Within PBEsol + Boltzmann transport with a constant mean free path, antiperovskite Y3TlC (relaxed using the r2SCAN functional) (remark: the same calculation in r2SCAN missed its lab check; its Fermi surface is small, so slight doping could change this greatly) is found to have an ordinary weak-field Hall coefficient at 295 K (negative if electron-like) of -140 ×10⁻¹⁰ m³/C.